Calculated properties

an adsorbed Fe 2-mer on O-modified W(110) (2×1 adlayer, θ = 1/2, threefold-coordinated sites) (lowest energy found, reactions with the surface allowed) was studied in r2SCAN+rVV10 (remark: it reacts with the surface, and a lower structure may well be missing), where its shortest Fe-Fe distance within the cluster equals 2.59 Å, its shortest distance to a surface O atom equals 2.19 Å, its net Bader charge on the cluster equals 0.51 e, its net Hirshfeld spin moment on the cluster equals 6.2 μB and its adhesion energy against the free cluster frozen in this shape (positive if bound) equals 5.88 eV.